Formula  Space group  System  Theory  Remark  Result
wurtzite aluminium arsenide  #186  germanium substitutional on aluminum, 25% Ge substitution  r2SCAN meta-GGA  -  lattice constant a 4.071 Å; lattice constant c 6.519 Å; mean distance from the doped site to its 4 nearest neighbours 2.481 Å; change in volume per atom 2.266 %
vanadium hemicarbide(10-10) surface  #164  9.9 Å thick  DFT (PBE)  doubtful: it includes the strain energy of another functional's geometry  surface energy 3.4 J/m²
Ge2TeSe  Pmc21  -  GLLB-SC  -  hole mass (harmonic mean over directions) 0.309 m_e
BiAu2In  #187  cadmium substitutional on indium, sublattice concentration 1/8  RPBE  doubtful  density of states within about 0.4 eV of the Fermi level 0.324 states/eV per atom